Simulation summary

With HSE, we obtain for the (100) face of CrBaS<sub>2</sub> (P4/nmm) (9.1 Å thick film) (remark: doubtful) a CBM depth below vacuum of 2.8 eV.